Computed values

According to r2SCAN+rVV10 shifted to the HSE06 gap, Cl8 K1 Li1 Np2 (No. 2) has a n(0) of 1.73, an electronic contribution to the dielectric constant of 2.99, a refractive index at a wavelength of 589 nm of 1.77, a long-wavelength birefringence of 0.110, a Δn at 589 nm of 0.137 and an Abbe value of 26.

According to r2SCAN shifted to the HSE06 gap, F15 Hf3 Pr1 (No. 160) has a n(0) of 1.52, an electronic contribution to the dielectric constant of 2.31, a refractive index at a wavelength of 589 nm of 1.53, a long-wavelength birefringence of 0.014, a Δn at 589 nm of 0.014 and an Abbe value of 90.

According to r2SCAN+rVV10 shifted to the HSE06 gap, C15H13ClN4O4 (P-1) has a n(0) of 1.79, an electronic contribution to the dielectric constant of 3.20, a refractive index at a wavelength of 589 nm of 1.86, a long-wavelength birefringence of 0.456, a Δn at 589 nm of 0.565 and an Abbe value of 14.

At the r2SCAN+rVV10 shifted to the HSE06 gap level, Er1 Rb1 Te3 Zn1 (No. 63) shows a n(0) of 2.55, an electronic contribution to the dielectric constant of 6.50, a refractive index at a wavelength of 589 nm of 2.82, a long-wavelength birefringence of 0.169, a Δn at 589 nm of 0.302 and a photon energy at which the direct absorption coefficient reaches 1 μm⁻¹ of 2.30 eV.

According to r2SCAN+rVV10 shifted to the HSE06 gap, CmSbBr6 (No. 5) has a n(0) of 2.10, an electronic contribution to the dielectric constant of 4.43, a refractive index at a wavelength of 589 nm of 2.20, a long-wavelength birefringence of 0.053, a Δn at 589 nm of 0.063 and an Abbe value of 16.

According to r2SCAN+U shifted to the HSE06 gap, Mn3(PO4)2 (P21/c) has a n(0) of 1.70, an electronic contribution to the dielectric constant of 2.88, a refractive index at a wavelength of 589 nm of 1.71, a long-wavelength birefringence of 0.022, a Δn at 589 nm of 0.023 and an Abbe value of 60.

At the r2SCAN+rVV10 shifted to the HSE06 gap level, Re1 S4 Tc1 (No. 2) shows a n(0) of 3.48, an electronic contribution to the dielectric constant of 12.1, a refractive index at a wavelength of 589 nm of 4.34, a long-wavelength birefringence of 0.916, a Δn at 589 nm of 2.016 and a photon energy at which the direct absorption coefficient reaches 1 μm⁻¹ of 1.61 eV.

At the r2SCAN shifted to the HSE06 gap level, Bi2 Ga1 In1 O6 (No. 14) shows a n(0) of 2.37, an electronic contribution to the dielectric constant of 5.63, a refractive index at a wavelength of 589 nm of 2.47, a long-wavelength birefringence of 0.038, a Δn at 589 nm of 0.042 and an Abbe value of 19.